amorphous oxide with a metal composition of In:Ga:Zn = 1:3:2, In atom (bonded to 5 O and 1 H; to 6 O without the defect; 2.03 Å from the defect) at an O vacancy holding two H (charge 0; as two H on metals; the missing O was bonded to 1 In, 1 Ga and 2 Zn; nearest metals Zn at 1.7 Å, Ga at 1.9 Å, Zn at 2.3 Å, In at 2.4 Å and Zn at 3.5 Å) by LAK on r2SCAN geometries (remark: such values missed their lab check, which had only other elements; a learned potential made the glass) → ¹¹⁵In nuclear quadrupole coupling constant (C_Q) 144 MHz
the reaction (Cp)* → cyclo[CCHCHCHCH]* + H* on Al/Sc-terminated Al3Sc(111) by r2SCAN+rVV10//rev-vdW-DF2 (remark: the same calculation in rev-vdW-DF2 missed its lab check) → forward barrier Ea,fwd, referenced to the adsorbed reactant 1.63 eV
Ir(CH3C(O)CHC(CH2)O) adsorbed on Al/Ir-terminated IrAl(110) by rev-vdW-DF2 → net atoms-in-molecules (AIM) charge of the adsorbate -2.30 e, work-function difference between the surface with and without the adsorbate, one adsorbate per 1.02 nm² -0.80 eV, upper end of the adsorbate's harmonic vibrational spectrum 3053 cm-1
CHCHCHCO on the (111) surface of copper by rev-vdW-DF2 → shortest C–Cu bond length between adsorbate and surface 1.98 Å, shortest O–Cu bond length between adsorbate and surface 2.03 Å, max. C-H bond length (adsorbate) 1.11 Å, maximum C–C bond distance in the adsorbate 1.41 Å, adsorbate C–O bond length 1.29 Å
4H-carborundum, Au substitutional on Si, 4H polytype, hexagonal (h) Si site, charge -1, 2 unpaired electrons, no free-carrier scattering, 1e20 defects/cm³ by r2SCAN + T-matrix and Boltzmann transport (remark: this method missed its lab check on dopants that give free carriers; the defect's scattering is probably a little low; leaves out scattering by the defect's spin or reorientation; the force constants are rough; sensitive to a small gap between the defect's levels) → average rate of phonon scattering by defects at 2 THz from bond-stiffness changes alone 7.6 ns⁻¹, average rate of phonon scattering by defects at 3 THz from bond-stiffness changes alone 81 ns⁻¹, average rate of phonon scattering by defects at 4 THz from bond-stiffness changes alone 550 ns⁻¹, average rate of phonon scattering by defects at 6 THz from bond-stiffness changes alone 210 ns⁻¹, average rate of phonon scattering by defects at 8 THz from bond-stiffness changes alone 160 ns⁻¹, average rate of phonon scattering by defects at 12 THz from bond-stiffness changes alone 110 ns⁻¹
gaseous Au(CNMe), name: (methyl isocyanide)gold by binary-encounter-Bethe (BEB) theory on Hartree-Fock orbitals with an ωB97M-V threshold (remark: not checked against measurements; Hartree-Fock's electronic state may differ from DFT's) → Maxwellian EII rate coefficient at kT_e = 2 eV 1.3e-15 m³/s, Maxwellian EII rate coefficient at kT_e = 3 eV 5.8e-15 m³/s, Maxwellian EII rate coefficient at kT_e = 5 eV 2.5e-14 m³/s, Maxwellian EII rate coefficient at kT_e = 10 eV 9.9e-14 m³/s
1L-GeSe in the SnS-type phase, at +4% strain along the zigzag axis with the other axis held, relaxed from a polar start by r2SCAN+rVV10 (remark: not checked against measurements) → 2D stress σ along the armchair direction (σ > 0 for tension) 0.75 N/m, zigzag-direction 2D stress (positive in tension) 1.64 N/m
OsAl (space group Pm-3m), V_Os–Cl complex, Cl next to 8 Al and 5 Os, including the vacancy's formation, Cl taken from HCl with release of H2, removed Os referred to the pure element by RPBE on rescaled r2SCAN geometries (remark: not checked against measurements) → energy of solution ΔE_sol (ZPE not included) 4.06 eV, solution energy with zero-point vibrational energy (ZPVE) evaluated at the r2SCAN level 4.04 eV
pseudomorphic Ru overlayer on Ir(111) at 1 ML coverage by r2SCAN+rVV10 (remark: the added element's arrangement is assumed) → work function Φ 5.29 eV
bcc W(100) with one adsorbed Ti atom per cell, 161 Å² surface cell by LAK + Boltzmann transport (remark: the same calculation in r2SCAN missed its lab check; the bare face reconstructs in this cell) → 1 - p (0 for a specular surface) 0.599, surface-scattering contribution to the resistivity–thickness product per surface, thick-film limit 13.73 μΩ cm nm, diffuse scattering cross section per defect 38.0 Å², Δ(ρt) relative to the clean surface, per defect per nm² 8.70 μΩ cm nm
3-atom Pd cluster on CH₃-terminated Si(111), with one CH₃ per top-layer Si atom, lowest form found, unreacted with the surface by rev-vdW-DF2 (remark: the same calculation in r2SCAN+rVV10 missed its lab check; may include a change of the surface itself; an atom lies within the surface; includes the cost of raising sunken adatoms to the surface; a much lower form may have been missed; rests on an intact structure that is metastable against reacting with the surface) → adatom detachment energy (one atom, final state an isolated adatom) -1.07 eV
P42/nmc-phase Hf₀.₅Zr₀.₅O₂ with 3.12% Si cation substitution and uncompensated vacancies on 1.56% of the O sites, stress-free, one quasi-random Zr16Hf15SiO63 cell by DFT (LDA) (remark: the same calculation in r2SCAN+rVV10 missed its lab check; functionals disagree widely) → mean static dielectric constant at fixed strain 36.8, lowest eigenvalue of the clamped static dielectric tensor 23.3, intermediate principal static κ at fixed strain 42.9, ε_max^S (static, largest principal value) 44.3
Mo(110), with half a layer of O in threefold hollows (2×1), Si atom (bonded to 3 H and N) of intact adsorbed SiH3(NiPr2), coverage 0.89 per nm² by RPBE ΔSCF on r2SCAN+rVV10 geometries (remark: its lab check passed, but had no case like this; at best metastable, as a reacted form is lower) → Si 2p3/2 core-level binding energy (CLBE, Fermi-level reference, aligned to one measured peak) 100.68 eV
the reaction MoI4* → MoI3* + I* on Si-terminated Mo3Si(110) by RPBE//rev-vdW-DF2 (remark: this method puts whole depositions too far uphill) → ΔrE for separately adsorbed species -0.79 eV
amorphous Al2O3 with 7.2 OH per nm², band of the bend of OH bonded to two Al (the 5th highest in wavenumber of 6 such; one mode per cell), 1.1 nm² cell by rev-vdW-DF2 (remark: not checked against measurements; one small patch, and a learned potential made the glass) → per-cell infrared absorption intensity for light polarized normal to the surface 0.1 km/mol
gaseous AlCl2(NH2), name: amidodichloroaluminium by B2GP-PLYP-D3(BJ)//ωB97X-D3(BJ) → vertical ionisation energy (VIE) 10.47 eV